First-principles data

MgFeTiO4 (space group P4122) was studied in r2SCAN+U, where its K_0 equals 164 GPa.

Within r²SCAN, La2Pd4AlSn (space group #164) is found to have a K_0 of 89 GPa.

Y12Ni6Ag (space group Im-3) was studied in r²SCAN, where its K_0 equals 55 GPa.

Within r²SCAN, Sr2SmCu2NbO8 (space group #140) is found to have a K_0 of 145 GPa.

Mg3Hf2ZrN6 (space group C2/m) was studied in r²SCAN, where its K_0 equals 194 GPa.

SrCaPt2Sn4 (space group #38) was studied in r²SCAN, where its K_0 equals 66 GPa.

Within r2SCAN+rVV10, LaC (space group #12) is found to have a K_0 of 35 GPa.

PbSn(PO4)2 (space group P21/c) was studied in r²SCAN, where its K_0 equals 62 GPa.